Simulation summary

With PBEsol on r2SCAN geometries, we obtain for Cu migration by the interstitial mechanism in IrSi in Pnma (axes b < a < c) (remark: not checked against measurements) an energy barrier for migration parallel to [010] of 1.01 eV, a migration energy in the (100) plane of 1.58 eV, an Em (3D) of 1.58 eV and a dissolution energy of Cu at the rate-limiting saddle point (reference: bulk copper) of 2.60 eV.

With RPBE, we obtain for diffusion of the interstitial H along the coherent interface of C54 TiSi2(001) with O-terminated α-quartz SiO2(0001) (surface meshes matched 1:1, azimuthal rotation 0.1°, epitaxial strains in SiO₂ of -2.9% and -3.4%, Miller indices for a < b < c) (remark: the same calculation in r2SCAN missed its lab check; an idealized interface) a barrier height for diffusive migration along [110] of 0.71 eV, an activation energy for in-plane migration normal to [110] of 0.71 eV, a lowest activation energy for migration along the boundary minus that in the bulk of 0.33 eV and a migration barrier in the easiest direction minus the bulk's, plus the segregation energy of -0.19 eV.

Calculations on Pd vacancy (V(Pd)) diffusion in Pd₂Si (dipalladium silicide) in P6̄2m (host-atom diffusion) with DFT-r2SCAN (remark: not checked against measurements; activation energies built on it missed their lab check) yield an Em (3D) of 0.90 eV.

Calculations on vacancy-assisted Ir migration in Ru (elemental ruthenium) in P6₃/mmc (replacing ruthenium, with a ruthenium-site vacancy as its partner) with RPBE on r2SCAN geometries (remark: not checked against measurements) yield a migration energy in the (001) plane of 2.35 eV, an upper bound on the barrier to 3D long-range migration, Em of 2.45 eV, a maximum saddle-point energy of the dopant-moving jumps, with the lowest dopant–vacancy pair as zero of 2.35 eV and a vacancy–solute binding energy, positive for attraction of 0.09 eV.

With RPBE on r2SCAN geometries, we obtain for vacancy-assisted K migration in MoP (molybdenum monophosphide) in P6̄m2 (replacing molybdenum, with a molybdenum-site vacancy as its partner) (remark: not checked against measurements; a structure wasn't relaxed in its final electronic state; an upper bound; activation energies built on it missed their lab check) a migration energy in the (001) plane of 3.72 eV, an upper bound on the barrier to 3D long-range migration, Em of 5.13 eV and a maximum saddle-point energy of the dopant-moving jumps, with the lowest dopant–vacancy pair as zero of 0.58 eV.

With RPBE, we obtain for diffusion of the pair of substitutional Ti and a vacancy on Si sites along the (112)[1-10] symmetric tilt grain boundary in C11b WSi2 (remark: not checked against measurements; may depend on the cell's width) a barrier height for diffusive migration along [11̄0] of 2.44 eV, a lowest activation energy for migration along the boundary minus that in the bulk of 1.26 eV and a migration barrier in the easiest direction minus the bulk's, plus the segregation energy of -0.66 eV.

With DD-PBE0, we obtain for diffusion of the O vacancy in bulk monoclinic ZrO2 (with charge 0) (remark: the same calculation in r2SCAN missed its lab check; not relaxed in its magnetic state) an energy barrier for migration of 1.71 eV.

Calculations on Bi migration by the vacancy mechanism in TiAlN2 in I41/amd (an ordered alloy, on N's site, paired with a vacancy of N) with DFT-r2SCAN (remark: not checked against measurements; activation energies built on it missed their lab check) yield a migration energy in the (001) plane of 3.69 eV, an upper bound on the barrier to 3D long-range migration, Em of 3.76 eV and a maximum saddle-point energy of the dopant-moving jumps, with the lowest dopant–vacancy pair as zero of 2.83 eV.